First-principles data

TaNi₃Pt₄ (I4/mmm, tetragonal) by DFT (r2SCAN) → bulk elastic modulus 238 GPa
ErSeI (Pmmn) by r2SCAN+rVV10 → bulk elastic modulus 22 GPa
BaLuAgSe₃ (Cmcm, orthorhombic) by r2SCAN+rVV10 → bulk elastic modulus 53 GPa
MgSc₂S₃ (C2/m, monoclinic) by DFT (r2SCAN) → bulk elastic modulus 96 GPa
VCrAs₂ (Pmc2₁, orthorhombic) by DFT (r2SCAN) → bulk elastic modulus 95 GPa
Sr₃Ga₃NbSi₂O₁₄ (P321, trigonal) by DFT (r2SCAN) → bulk elastic modulus 104 GPa
Nb₂CP MAX phase by DFT (r2SCAN) → bulk elastic modulus 233 GPa
Nb₅Te₄ (I4/m, tetragonal) by DFT (r2SCAN) → bulk elastic modulus 55 GPa
Au₂TiAl (Fm-3m, cubic) by DFT (r2SCAN) → bulk elastic modulus 156 GPa
spinel CoFe₂O₄ by DFT (r2SCAN) → bulk elastic modulus 178 GPa; vs experiment: bulk modulus = 185.7 GPa
half-Heusler TiPtSn by DFT (r2SCAN) → bulk elastic modulus 151 GPa
RbTlGeS3 (C2/m) by r2SCAN+rVV10 → bulk elastic modulus 20 GPa